First-principles data

## beta-gallium oxide (C2/m, #12), Al–Sn defect pair (Al_Ga–Sn_Ga), charge +1, on the Ga site with 6 O at 1.94 to 2.07 Å, atom: Al with 6 O at 1.86 to 2.05 Å, part of the defect
PBEsol ΔSCF on r2SCAN geometries results
remark: such values missed their lab check, which had only other elements
Al 2p binding energy minus that of aluminum substituting for gallium in charge state 0: 0.45 eV

## B1 magnesium oxide, Ga–H defect pair (Ga_Mg–H_i), charge +1, spin 1/2, about C4v symmetry, nucleus: Mg with 6 O at 2.08 to 2.12 Å, 4.46 Å from the atom with the most spin, mean of 4 alike
r2SCAN on HSE06 geometries results
remark: this charge is never the stable one
magnesium-25 quadrupole coupling constant eQV_zz/h: -1.09 MHz
site spin magnetisation (Voronoi-cell integration): 0.007 electrons

## cubic diamond (carbon), S–C defect pair (S_C–C_i), defect charge of +2
DFT (r2SCAN) results
remark: such values missed their lab check; one k-point can split like atoms by about 0.3 eV
initial-state shift in C 1s core-electron binding energy (ΔCEBE) from its perfect-crystal value, for a single atom 0.9 Å from the defect center: 0.48 eV
initial-state shift in C 1s core-electron binding energy (ΔCEBE) from its perfect-crystal value, for a single atom 1.3 Å from the defect center: 1.86 eV
initial-state shift in C 1s core-electron binding energy (ΔCEBE) from its perfect-crystal value, for a single atom 1.9 Å from the defect center: 2.22 eV
initial-state shift in C 1s core-electron binding energy (ΔCEBE) from its perfect-crystal value, for a single atom 2.0 Å from the defect center: 2.40 eV
C 1s binding energy shift from the defect-free crystal in the initial-state approximation, for one atom 2.1 Å from the defect centre (lower value of 2 site types at this distance): 2.22 eV
initial-state C 1s core-level binding energy shift relative to the pristine crystal for an atom 2.1 Å from the defect center (higher value of 2 inequivalent site types at that distance): 2.44 eV

## α-cristobalite SiO2(101) surface with 4.9 single silanol groups per nm², band of the bend of OH bonded to Si (mixed with the Si-O stretch of OH bonded to Si; motion of the slab's own bonds; the 3rd highest in wavenumber of 3 such; one mode per cell) at the reacting site before the step B-O-H* + HfCl4 → B-O-HfCl3* + HCl (earlier: BCl3 binds at O-H and loses Cl as HCl, then H2O replaces the grafted group's Cl with OH, releasing HCl (twice)), supercell cross-section 1.6 nm²
DFT-PBEsol results
remark: such values missed their lab check in r2SCAN+rVV10
harmonic frequency: 867 1/cm

## one Xe atom on free-standing monolayer h-BN with a ten-atom hole (two fused rings) whose 8 rim atoms each carry one H, the relaxed defect's two sides differ, and one is called the upper, at the transition state for passing through
r2SCAN+rVV10 results
pore expansion ⟨Δr∥⟩ (mean in-plane displacement of the nearest atoms, positive away from the guest): 0.15 Å

## amorphous Ga-Zn oxide (Ga:Zn = 1:5), 12 Ga atoms, defect-free, quenched sample 7
DFT (r2SCAN) results
remark: such values missed their lab check; a learned potential made the glass
overall mean magnitude of the ⁷¹Ga NMR quadrupolar coupling C_Q: 15.4 MHz
⁷¹Ga QCC C_Q (mean magnitude over the 11 atoms with oxygen coordination number 4): 15.5 MHz

## am-Ta2O5 with a surface OH concentration of 4.7 per nm², surface O atom (bonded to 2 Ta, and to Si of the adsorbate; 1.8 Å below the adsorbate-free surface's top heavy atom) beside reacted SiMe3Cl (split into C3H9Si (on O) and Cl (with no bond to the surface)), 0.79 nm⁻² coverage
PBEsol ΔSCF on r2SCAN+rVV10 geometries results
remark: its lab check passed, but had no case like this; one small patch, and a learned potential made the glass; the surface is metastable, as it has a lower form; other products may be lower
BE(O 1s) relative to E_vac of the surface prior to adsorption (single-line experimental calibration): 535.75 eV
O 1s BE shift from the substrate signal: 0.41 eV

## alpha-alumina, Co replacing Al (Co_Al), charge -2, spin 1, about C3 symmetry, nucleus: Al with 6 O at 1.90 to 1.93 Å, 2.6 Å from the atom with the most spin
hybrid DFT (HSE06) results
remark: the isotropic part lacks core polarization
smallest-magnitude principal value of the ²⁷Al hyperfine tensor: 0.76 MHz
principal ²⁷Al hyperfine coupling of second-largest magnitude: -2.21 MHz
aluminum-27 A-tensor principal value with the largest magnitude: -2.21 MHz

## bare (100)-oriented TiN surface, ordered monolayer of the phosphonic acid C7H9O3P (R-PO(OH)2 → RPO3H* + ½ H2, R = benzyl), coverage 4.48 molecules nm⁻², 2 per surface cell
rev-vdW-DF2 results
remark: this kind of calculation missed its lab check
ML thickness (top atom of uncoated substrate to top atom of film, leaving out H): 7.8 Å

## HF2⁻ attack on Si(SiH3)3-H (a cluster representing silicon) with Si–H cleavage in water, no further explicit waters, etchant at 1 mol/L, associative path
ωB97M-V/C-PCM//B3LYP-D4 results
remark: this method missed its lab check; the change with temperature is unreliable; with so few waters the barrier may be far off
log₁₀(k_TST/s⁻¹) per bond (80 °C, [etchant] = 1 M): 0.6

## a-GaZnO (Ga:Zn = 1:1), O atom (bonded to 2 Ga and 1 Zn; 3.25 Å from the defect) at interstitial H (charge -1; as a hydroxyl; nearest metals Zn at 2.2 Å, Zn at 2.3 Å, Zn at 2.4 Å, Zn at 2.5 Å and Zn at 2.8 Å)
LAK on r2SCAN geometries results
remark: such values missed their lab check; a learned potential made the glass; metals trap two of the electrons; includes a lasting rearrangement of the glass
¹⁷O quadrupole coupling C_Q (eQV_zz/h): 5.50 MHz

## (111) CaTiO3/CaHfO3 perovskite SL, stress-free P21/c phase, 3/1 cation-plane repeat, pseudocubic a ≤ b ≤ c, monodomain, clamped (constant strain) at 0 K
DFT (LDA) results
remark: the same calculation in r2SCAN+rVV10 missed its lab check; r2SCAN+rVV10 overestimates undoped CaTiO3's permittivity
lowest principal static dielectric constant: 76.8
second-largest eigenvalue of the total (electronic + ionic) dielectric tensor: 89.3
largest principal static dielectric constant: 92.1

## β-Si3N4(0001) surface with 6.0 NH2/nm² and 6.0 NH/nm², reaction N-H* + VO(OiPr)3 → N-VO(OiPr)2* + iPrOH (first ligand exchange), periodic surface cell, 1.50 nm²
transition-state theory on r2SCAN+rVV10 results
remark: this method missed its lab check on barriers
lg(k/s⁻¹), adsorbed state → TS, at 100 °C: -0.2
lg(k/s⁻¹), adsorbed state → TS, at 200 °C: 2.5
lg(k/s⁻¹), adsorbed state → TS, at 300 °C: 4.2
lg(k/s⁻¹), adsorbed state → TS, at 400 °C: 5.4

## bare Cu(110), ordered monolayer of the phosphonic acid C18H39O3P (R-PO(OH)2 → RPO3H* + ½ H2, R = octadecyl), 3.19 molecules per nm², 2 per cell
r2SCAN+rVV10 on rev-vdW-DF2 geometries results
remark: not checked against measurements
Φ_bare: 4.55 eV

## Si-Cl cleavage reaction between the OH⁻ anion and halogen-etched silicon in aqueous media (cluster model: Si(SiH3)3-Cl), reactants plus 3 explicit H2O, etchant conc. 1 M, direct non-adduct route
PBE0-D3(BJ)/SMD//B3LYP-D4 results
remark: this method missed its lab check
overall free-energy barrier ΔG‡ (25 °C, largest climb from the reactants or any earlier minimum): 38.6 kJ mol⁻¹
log₁₀(k_TST/s⁻¹) per bond (25 °C, [etchant] = 1 M): 6.0

## clean Ru(0001), C atom (bonded to O and 2 C, and to Ru of the surface; C-O 1.39 Å, C-C 1.46 to 1.51 Å, C-surface Ru 2.32 Å; one of 2 alike) of intact adsorbed Ru(acac)3, 0.63 nm⁻² coverage
RPBE ΔSCF on r2SCAN+rVV10 geometries results
remark: not checked against measurements; partly dissociated, with a bond stretched by over 18%
XPS chemical shift of C 1s vs. C bonded to 4 H in CH4(g) (adsorbate-free surface work function added): -0.75 eV

## the gas-phase protolysis SiH(CH3)3 + PH3 → CH3Si(CH3)2PH2 + H2
r2SCAN-D4//ωB97X-D3(BJ) results
298 K reaction enthalpy: -16.5 kJ mol⁻¹

## the first transition state in the aqueous cleavage of the Si-O bond of Si(OH)3-OAs(OH)2 (a cluster model of arsenic-doped oxide) by HF with H3PO4, 3 further explicit waters, etchant at 1 mol/L, its parts already together, associative path; at this point: Si-F forms and H transfer
ωB97M-V/SMD//B3LYP-D4 results
Si-O Wiberg bond order (bond to the leaving group): 0.72
intrinsic atomic orbital partial charge on the central silicon atom: 1.90 e
leaving-oxygen IAO charge: -0.95 e
Si-F Wiberg bond order (forming bond): 0.22

## an O vacancy near the interface of orthorhombic HfO2(100) on amorphous SiO2, 5.9 Å into the amorphous SiO2 from interface 2, at a site bonded to 2 Si
HISS results
remark: one site in one model; shallow levels aren't counted
stable charge state with the Fermi level at the VBM of orthorhombic HfO2: 2 e
preferred charge state with EF at the bottom of the conduction band of orthorhombic HfO2: 0.00 e

## bare, distorted (100) surface of cubic TaN, F atom (bonded to B, and to Ta of the surface; one of 2 alike) of intact adsorbed BF3, 0.65 nm⁻² coverage
RPBE ΔSCF on r2SCAN+rVV10 geometries results
remark: its lab check passed, but had no case like this; the thin slab distorts; the surface is metastable, as it has a lower form; the slab is probably too thin, so it may be 0.4 eV off
F 1s binding energy (referenced to the Fermi level, calibrated to one measured line): 686.91 eV

## diffusion of the Cu vacancy along the coincidence interface of Al-terminated θ-CuAl2(001) with Ti(0001), 3:15 lattice match, 15° rotation, strains of 0.1% and -3.6% in Ti
DFT-PBEsol results
remark: the same calculation in r2SCAN missed its lab check; an idealized interface; metastable, as the host can rebuild around the defect; not relaxed in its magnetic state; the interface was relaxed in a higher electronic state
ΔE_seg (reference: same defect in bulk CuAl2, negative = segregation favored): -0.19 eV

## cubic gallium arsenide, C–vacancy defect pair (C_As–V_As), total magnetization (μB): 1 for q = -1, 0 for q = -2
DD-r2SCAN results
remark: one charge is never the lowest (negative U); the pair isn't bound at some charges; such values missed their lab check
vertical photoionisation energy for electron release from charge state -2: 0.88 eV
classical (Franck-Condon) emission energy for radiative hole capture at charge -2: 0.47 eV

## single Co adatom on Ta(110) with Ga in a quarter of its top layer
transition-state theory on RPBE with r2SCAN+rVV10's prefactor results
remark: not checked against measurements; the added element's arrangement is assumed; the prefactor is assumed, and may be tenfold off
single-path rate of place exchange between adatom and surface atom at 25 °C: 430 s⁻¹
single-path rate of place exchange between adatom and surface atom at 100 °C: 49000 s⁻¹
single-path rate of place exchange between adatom and surface atom at 250 °C: 1.1e+07 s⁻¹
single-path rate of place exchange between adatom and surface atom at 400 °C: 2.1e+08 s⁻¹

## gas-phase dissociative ionization e⁻ + Sc(OMe)3 → Sc(OMe)2⁺ + OCH3 + 2 e⁻
CCSD(T)//ωB97X-D3(BJ) results
remark: not checked against measurements
Eth (thermochemical, 0 K): 10.77 eV

## amorphous In-Ga-Zn oxide (In:Ga:Zn = 1:3:6), Zn atom (neighbours O at 1.89, 1.98, 2.01 and 2.48 Å; nearest metal Ga at 2.90 Å; 3.95 Å from the defect) at interstitial H (charge +1; as a hydroxyl; nearest metals Ga at 2.4 Å, Zn at 2.6 Å, Zn at 2.6 Å, Ga at 2.8 Å and Zn at 3.1 Å)
HSE06 on r2SCAN geometries results
remark: such values missed their lab check; a learned potential made the glass
⁶⁷Zn quadrupolar coupling constant C_Q: 40.3 MHz
quadrupolar asymmetry parameter ηQ: 0.66

## non-crystalline In–Ga–Zn oxide with [In]:[Ga]:[Zn] = 2:1:2, metal atom (of those within 4 Å) whose 1s level changes most at an O vacancy (charge +2)
LAK on r2SCAN geometries results
remark: such values missed their lab check, which had only other elements; a learned potential made the glass; some sites include a lasting rearrangement of the glass
mean absolute ¹¹⁵In NQCC (C_Q) for 15 sites occupied by In: 313 MHz
unsigned quadrupolar coupling C_Q of the ¹¹⁵In nucleus, lowest value among 15 sites where the species is In: 133 MHz
¹¹⁵In C_Q magnitude (max. of 15 In sites): 623 MHz
1σ variation over 15 In sites in the unsigned ¹¹⁵In NMR quadrupolar coupling C_Q: 115 MHz
mean absolute nuclear quadrupole coupling constant C_Q of indium-115 across the 6 sites with 4 bonded oxygen neighbours: 379 MHz
mean absolute nuclear quadrupole coupling constant C_Q of indium-115 across the 6 sites with 5 bonded oxygen neighbours: 291 MHz

## 2H-molybdenum disulfide (P6_3/mmc, #194), Se–Ti defect pair (Se_S–Ti_Mo), 2H polytype, at the measured lattice, charge -2, atom: Ti with 5 S at 2.40 Å and 1 Se at 2.52 Å, part of the defect
r2SCAN ΔSCF results
remark: such values missed their lab check, which had only other elements
Ti 2p binding energy minus that of titanium substituting for molybdenum in charge state -2: -0.03 eV
Ti 2p initial-state CLS vs. Ti_Mo (q = -2): -0.02 eV
final-state contribution to the Ti 2p core-level shift relative to Ti on the Mo site in charge state -2: -0.01 eV

## bare rutile TiO2(110), ordered monolayer of the carboxylic acid C13H26O2 (R-COOH → RCOO* + H*, R = dodecyl, H* on a surface anion), 2.61 molecules per nm², 1 per cell
r2SCAN+rVV10 on rev-vdW-DF2 geometries results
remark: not checked against measurements; sensitive to the slab's thickness
average reaction energy per adsorbate (uncoated surface and gas as reference, negative = favourable): -2.82 eV

## the first intermediate in the aqueous cleavage of the Si-Si bond of Si(NH2)3-SiH3 (a cluster model of silicon-rich nitride) by OH⁻, 3 further explicit waters, etchant at 1 mol/L, associative path; at this point: adduct
B3LYP-D4/C-PCM results
Si–Si_LG distance (LG: leaving group): 2.536 Å
silicon–oxygen distance in the new bond: 1.804 Å
angle θ between the newly formed bond and the bond to the leaving group (LG): 176 °

## Al2AsSb (P-4m2, #115), Be replacing Al (Be_Al), ordered alloy, at the chemical-potential limit that minimizes the defect formation energy, μ_Be = 0 eV and μ_Al = -0.48 eV referenced to the elements
r2SCAN+rVV10 with HSE06 band edges results
remark: not checked against measurements
formation energy (charge 0, Fermi level at VBM): 0.96 eV
formation energy (charge -1, Fermi level at VBM): 1.07 eV
ΔHf (EF = E_VBM + Eg/2): 0.41 eV

## amorphous InGaZnO4 quenched at 270 K/ps, metal with a share of the trapped electrons at an O vacancy holding one H (charge -1; with two electrons trapped on metals)
HSE06 ΔSCF on r2SCAN geometries results
remark: not checked against measurements; a learned potential made the glass; most sites may ionize in a larger cell; some sites include a lasting rearrangement of the glass; most sites are probably less stable than at charge +1
Ga 2p ΔBE spread (1σ over the 7 selected sites that are Ga): 0.44 eV

## a-InGaO (In:Ga = 2:1), In atom (bonded to 6 O; 3.58 Å from the defect) at interstitial H (charge -1; as H on metal; nearest metals In at 1.8 Å, In at 2.0 Å, In at 2.1 Å, Ga at 3.2 Å and In at 3.5 Å)
LAK on r2SCAN geometries results
remark: such values missed their lab check, which had only other elements; a learned potential made the glass; usually not the lowest form at this charge
¹¹⁵In nuclear quadrupole coupling constant (C_Q): 272 MHz